DFT results

## SrLaCu2Sb2 (P-3m1), (11-20) surface, 8.8 Å film
MACE-MPA-0 (machine-learned potential) results
specific surface energy: 0.80 J/m2

## Ca2RhIn3 (P63/mmc), (10-10) surface, 10.2 Å film
PBEsol results
work function Φ: 3.23 eV

## Cd5HgTe6 (C2, no. 5), (100) face, 20.7 Å film
HSE06 results
calculated smallest direct gap: 1.558 eV

## GaAl6N3P4 (R3m, no. 160), neutral Al monovacancy (VAl) (site 1 of 6), 42-atom cell
HISS results
calculated ε(lowest unoccupied) − ε(highest occupied): 0.000 eV

## Ga5N2As2Sb (R3m, no. 160)
MACE-MPA-0 (machine-learned potential) results
enthalpy of formation: -0.05 eV/atom

## Cd2Zn2SSe3 (R3m), Te substituting for Se (next to 4 Zn), 1 in 12
HSE06 results
calculated width of the largest electronic gap close to EF: 1.612 eV
calculated ε(lowest unoccupied) − ε(highest occupied): 1.612 eV

## Sr2PdGa10 (I4/mmm)
r2SCAN results
remark: doubtful
N(E) within ~0.4 eV of EF: 0.249 states/eV per atom

## CaIrB (C2/m, no. 12), (110) face, 10.9 Å film
HSE06 results
remark: doubtful: it includes the strain energy of another functional's geometry
specific surface energy: 1.18 J/m2

## Ga4N3P (R3m, no. 160)
r2SCAN results
enthalpy of formation: -0.40 eV/atom

## MnPdGa2 (P4/mmm, no. 123), (110) face, 5.9 Å film
PBEsol results
specific surface energy: 1.48 J/m2

## Sn2PbCd2S5 (C2/m)
PBEsol results
volume: 22.6 Å³ per atom

## SnTeS4 (Pmn21, no. 31), 2D sheet, 4 layers
TASK results
remark: doubtful
CBM effective mass: 0.36 mₑ

## thortveitite-type scandium digermanate, B incorporated on the Ge sublattice (BGe), 1 in 6
HSE06 results
calculated width of the largest electronic gap close to EF: 3.336 eV
calculated ε(lowest unoccupied) − ε(highest occupied): 2.677 eV
cell spin magnetic moment: 1 μB
largest on-site spin moment: 0.618 μB

## cadmium monoxide (Pm-3n, no. 223)
PBEsol results
E_onset (α = 10 μm⁻¹): 1.835 eV
reflectance at 589 nm: 14.66 %
589 nm refractive index: 2.051
extinction coefficient k at 589 nm: 0.552
193 nm refractive index: 1.796
extinction coefficient k at 193 nm: 0.566
experiment: CdO (Fm-3m): refractive index 2.55 (at 589 nm)

## SrPdRuGe2 (I-4m2, no. 119), (100) face, 6.3 Å film
HSE06 results
calculated electronic band gap: 0.00 eV

## Rh3Sn4 (R-3m, no. 166), Ag incorporated on the Rh sublattice (AgRh) (next to 2 Rh and 6 Sn), 1 in 12
HSE12s results
N(E) within ~0.4 eV of EF: 0.317 states/eV per atom

## 1T-HfTe2 (P-3m1)
r2SCAN+D3(BJ) results
lattice parameter along the a axis: 3.961 angstrom
unit-cell edge length c: 6.765 angstrom
experiment: a = 3.95, c = 6.66 Å (hexagonal)

## Hg2SiS4 (I-42m, no. 121), (101) face, 5.0 Å film
PET-OMat-S (machine-learned potential) results
specific surface energy: 0.06 J/m2

## Au2Ag (I4/mmm, no. 139), Cd incorporated on the Ag sublattice (CdAg), 1 in 9
r2SCAN+SOC results
remark: doubtful: it includes the strain energy of another functional's geometry
substitution energy E_sub: -0.32 eV

## YSc2N (R-3m, no. 166), (11-20) face, 8.1 Å film
PBEsol results
work function Φ: 3.11 eV

## RbNaTlBi (R3m), (11-20) surface, 7.9 Å film
r2SCAN results
ionization potential: 3.10 eV

## AgCu9 (P4/m, no. 83), (101) face, 12.2 Å film
SOGGA results
work function Φ: 4.39 eV

## PtCo2RuAl4 (I4/mmm, no. 139)
r2SCAN results
net spin moment: 0.04 μB per atom

## Ti5Ta3C4 (R3m, no. 160), Hf incorporated on the Ti sublattice (HfTi) (site 1 of 3), 1 in 20
PBEsol results
substitution energy E_sub: 0.20 eV